DFT results

| compound | space group | system | functional | result |
|---|---|---|---|---|
| PtAl2 (platinum dialuminide) | Fm-3m | interstitial phosphorus diffusion, kick-out geometry at rest (P replaces Pt, which is ejected), at the highest saddle point of 3D diffusion, nearest neighbours 4 Al + 3 Pt, Al host atoms relaxed off their sites | r²SCAN | energy ħω of the lower of the two P modes transverse to the diffusion path (frozen lattice) 35 meV; higher vibrational energy ħω of P perpendicular to the migration path (host atoms fixed) 43 meV |
| MoN (molybdenum mononitride) | Pnma | interstitial phosphorus diffusion, at rest P takes a site of N and pushes that atom out, at the highest saddle for diffusion in three dimensions, P next to 1 N, host Mo displaced off the lattice sites | r²SCAN | ħω_min of the three P normal modes (frozen host) 41 meV; intermediate ħω of the three localized P modes in a rigid host lattice 55 meV; highest vibrational mode energy ħω of P (host atoms fixed) 73 meV |